Computed values

orthorhombic KYSn2O6 (Amm2)
functional: HSE06@PBE
calculated energy gap: 3.19 eV

MoW3S2Se6, two-dimensional structure, biaxial strain ε∥ = -1%
functional: HSE06@PBE
calculated energy gap: 2.08 eV